First-principles data

Within DD-PBE0 on HSE06 geometries, the S–vacancy complex (S<sub>As</sub>–Vac<sub>Ga</sub>) in zinc-blende GaAs in F-43m (charge -1, spin 1/2, about Cs symmetry, nucleus: As with 4 Ga at 2.45 to 2.47 Å, 4.16 Å from the atom with the most spin, mean of 2 alike) (remark: rough, as it's sensitive to the k-mesh) is found to have an arsenic-75 quadrupolar coupling constant C<sub>Q</sub> of -5.88 MHz. Within r2SCAN on HSE06 geometries, As on N's site next to B on Ga's site in wurtzite GaN in P63mc (charge +1, spin 1/2, about Cs symmetry, nucleus: As with 1 B at 2.22 Å and 3 Ga at 2.30 to 2.31 Å, part of the defect and with the most spin) is found to have an arsenic-75 quadrupolar coupling constant C<sub>Q</sub> of 212 MHz and a Voronoi spin population of the atom of 0.341 electrons.